Simulation summary

When a neutral Pt-site vacancy in cubic PtPdSi (F-43m, cubic) (24-atom host supercell, chemical potentials taken from the elemental phases) is calculated with PBE, the ΔE_f is 1.98 eV.
When a neutral Si-on-Ti antisite defect in rhombohedral TiNiSi4 (R-3m, rhombohedral) (24-atom host supercell, chemical potentials taken from the elemental phases) is calculated with PBEsol, the ΔE_f is 3.22 eV.
We ran PET-MAD-S 1.6 (machine-learned potential) on a neutral S-on-Ge antisite defect in tetragonal HfZrGe2S2 (P4mm, tetragonal) (24-atom host supercell, chemical potentials taken from the elemental phases) and found that its ΔE_f is -0.11 eV.
We ran PBE on a neutral Eu-site vacancy in tetragonal EuY2Se4 (I-42d, tetragonal) (28-atom host supercell, chemical potentials taken from the elemental phases) and found that its ΔE_f is 4.06 eV.